Crystal & Space group & Case & Method & Total spin population on the C atoms [electrons] & Total spin population on the Cl atoms [electrons] & Total spin population on the P atoms [electrons] & Total spin population on the Si atoms [electrons] \\
\hline
4H-silicon carbide & P6$_{3}$mc & phosphorus–chlorine defect pair ($\mathrm{P_{Si}}$–$\mathrm{Cl_{C}}$), 4H polytype, charge -1, spin 1/2, on the hexagonal site of C and the quasi-cubic site of Si, about C1 symmetry & DD-PBE0 on HSE06 geometries & 0.29 & 0.02 & 0.00 & 0.68 \\